PBEsol+DMFT predicts that monoclinic ordered Zr$_{0.5}$Ti$_{0.5}$SeS$_2$ in Pm, no. 6 has a largest long-lived d-shell local moment in the paramagnetic state of 0.000 μB and a largest instantaneous d-shell magnetic moment of 1.482 μB.